formula	symmetry	method	remark	result
PtSSe/MoSe₂ vdW heterojunction	-	HSE06 with r2SCAN's spin-orbit shift	-	calculated band gap Eg of MoSe₂ 1.79 eV; calculated band gap Eg of PtSSe 2.11 eV
hexagonal MoS₂(0001)/monoclinic Zn₂V₂O₇(110) heterostructure	-	r2SCAN+rVV10 with HSE06 band edges	-	valence-band edge of MoS₂ above that of Zn₂V₂O₇ 2.47 eV; conduction-band edge of MoS₂ above that of Zn₂V₂O₇ 0.463 eV
In0.5Ga0.5As0.8125P0.1875/In0.75Ga0.25As0.3125P0.6875 on InP(001)	-	HSE06+SOC	-	conduction-band edge of In₀.₇₅Ga₀.₂₅As₀.₃₁₂₅P₀.₆₈₇₅ above that of In₀.₅Ga₀.₅As₀.₈₁₂₅P₀.₁₈₇₅ 0.103 eV; valence-band edge of In₀.₅Ga₀.₅As₀.₈₁₂₅P₀.₁₈₇₅ above that of In₀.₇₅Ga₀.₂₅As₀.₃₁₂₅P₀.₆₈₇₅ 0.199 eV; calculated band gap Eg of In₀.₅Ga₀.₅As₀.₈₁₂₅P₀.₁₈₇₅ 0.789 eV; calculated band gap Eg of In₀.₇₅Ga₀.₂₅As₀.₃₁₂₅P₀.₆₈₇₅ 1.09 eV
P4/nmm PaAs2(101) on R-3m TlBiTe2(0001)	-	r2SCAN+rVV10	this method failed a lab check: work of separation	W_sep 0.556 J m⁻²
orthorhombic ScAlN₂(010) [wurtzite (10-10)]/ε-GaSe(0001) heterostructure	-	r2SCAN+rVV10 with HSE06 band edges	-	valence-band edge of ScAlN₂ above that of GaSe 0.541 eV; conduction-band edge of ScAlN₂ above that of GaSe 2.97 eV
GaS/BiOBr vdW heterojunction	-	r2SCAN+rVV10	-	Eb 11.9 meV/Å^2; interlayer distance d 3.41 Å; dipole-induced potential step at the interface 0.0163 eV
Fm-3m CaF2(111) on Fd-3m Ge(111)	-	r2SCAN+rVV10	-	shortest distance across the interface 3.33 Å
A15 Nb₃Te(100)/orthorhombic GeSe(001) interface	-	r2SCAN+rVV10	this method failed a lab check: work of separation	W_sep 2.58 J m⁻²
cubic LaSb(100)/cubic CdTe(100) interface	-	r2SCAN+rVV10	this method failed a lab check: work of separation	W_sep 0.849 J m⁻²
bcc Ta(100)/hexagonal InGaO₃(10-12) interface	-	r2SCAN+rVV10	-	shortest distance across the interface 1.98 Å; interfacial dipole shift -1.82 eV
fcc Pd(111)/rhombohedral ZnSnF₆(01-12) interface	-	r2SCAN+rVV10	this method failed a lab check: work of separation	W_sep 0.404 J m⁻²
cubic ZnSe(100)/orthorhombic PbZrO₃(001) heterostructure, fit 2	-	r2SCAN+rVV10 with HSE06 band edges	-	valence-band edge of ZnSe above that of PbZrO₃ 0.721 eV; conduction-band edge of ZnSe above that of PbZrO₃ -0.471 eV
cubic GaP(110) covered by cubic LaMg(110)	-	r2SCAN+rVV10 with HSE06 band edges	this method failed a lab check: a barrier's change between two metals on one substrate	Schottky barrier to the conduction band 1.03 eV; Schottky barrier to the valence band 1.18 eV
orthorhombic InS(010)/tetragonal Bi₂O₂Te(101) interface	-	r2SCAN+rVV10	-	W_sep 0.304 J m⁻²; shortest distance across the interface 3.12 Å; interfacial dipole shift 0.828 eV
SnSe₂ monolayer contacted by Tl(0001)	-	r2SCAN+rVV10	-	ideal work of separation (unrelaxed) 0.752 J m⁻²; monolayer–substrate separation 2.72 Å; contact work function 3.70 eV; ΔE_vac on adding the sheet 1.37 eV
CdTeI	C2/m, #12	r2SCAN+rVV10	-	mass density 5.49 g cm⁻³; energy relative to competing phases 31 meV atom⁻¹; cohesive energy Ec 2.26 eV per atom
cubic TiN(100)/tetragonal ZrAl₃(001) interface	-	r2SCAN+rVV10	-	W_sep 1.68 J m⁻²; shortest distance across the interface 2.16 Å; V_CPD -1.45 eV
fcc Pt(100)/tetragonal Ta₄N₅(001) interface	-	r2SCAN+rVV10	-	W_sep 3.41 J m⁻²; shortest distance across the interface 2.14 Å; V_CPD 3.00 eV
cubic YP(100)/tetragonal TaMoN(001) interface	-	r2SCAN+rVV10	-	W_sep 1.21 J m⁻²; shortest distance across the interface 2.50 Å; V_CPD 1.27 eV
zinc-blende BeTe(110)/cubic InP(110) heterostructure	-	r2SCAN+rVV10 with HSE06 band edges	-	valence-band edge of BeTe above that of InP 0.0344 eV; conduction-band edge of BeTe above that of InP 1.04 eV
orthorhombic YSi(001)/cubic TaN(100) interface	-	r2SCAN+rVV10	-	W_sep 1.73 J m⁻²; shortest distance across the interface 2.40 Å; V_CPD 0.120 eV
SnGe	F-43m, #216	DFT (r2SCAN)	-	Wad on MgO(001) (r2SCAN) 0.12 J m⁻²
Co/a-ZrO₂	-	DFT (r2SCAN)	a learned potential made the glass; this method failed a lab check: effective work function on HfO₂	EWF 4.37 eV
gallium phosphite	P6₃/m, #176	evGW0 from r2SCAN	-	minimum direct band gap (evGW0) 9.59 eV
Sn(100)–HfO₂(−111) (baddeleyite type) interface	-	r2SCAN+rVV10 with HSE06 band edges	-	Schottky barrier to the conduction band 1.82 eV
P63/mmc Mo2GaC(0001) on P63/mmc Ru(0001)	-	r2SCAN+rVV10	-	W_sep 5.69 J m⁻²; shortest distance across the interface 2.48 Å; V_CPD -0.434 eV
hexagonal MgTe(11-20) covered by cubic LaRu₂(100)	-	r2SCAN+rVV10 with HSE06 band edges	this method failed a lab check: a barrier's change between two metals on one substrate	Schottky barrier to the conduction band 1.30 eV; Schottky barrier to the valence band 1.82 eV
P63/mmc Ti3Al(0001) on P-3m1 BaMg2P2(0001)	-	r2SCAN+rVV10	-	shortest distance across the interface 2.53 Å; interfacial dipole shift 1.62 eV
Co₆InGe	P4/mmm, #123	DFT (r2SCAN)	-	ε_misfit on InP(001) (best match with symmetry retained) 2.8 %; minimum matching area on InP(001) within 2% lattice mismatch 175 Å²; in-plane strain for the best simple symmetry-conserving match to (001)-oriented InP 2.8 %; ε_misfit on InP(001) (best simple lattice match) 2.8 %
rhombohedral Sb(01-15)/orthorhombic Ru₅Si₃(010) interface	-	r2SCAN+rVV10	-	W_sep 1.96 J m⁻²; shortest distance across the interface 2.52 Å; V_CPD -0.545 eV
tetragonal TeO₂(100)/trigonal TiS₂(0001) heterostructure	-	r2SCAN+rVV10 with HSE06 band edges	-	valence-band edge of TeO₂ above that of TiS₂ -0.421 eV; conduction-band edge of TeO₂ above that of TiS₂ 3.09 eV
cubic CaO(100)/rhombohedral GeTe(11-20) interface, fit 2	-	r2SCAN+rVV10	-	W_sep 0.515 J m⁻²; shortest distance across the interface 1.84 Å; interfacial dipole shift -1.47 eV